First-principles data

| formula | symmetry | functional | remark | alloy formation enthalpy from the Cmc21 parent compounds SrAuP and SrAuAs [meV atom⁻¹] |
|---|---|---|---|---|
| Sr2Au2AsP | Amm2 | HISS | doubtful: it includes the strain energy of another functional's geometry | 1.657 |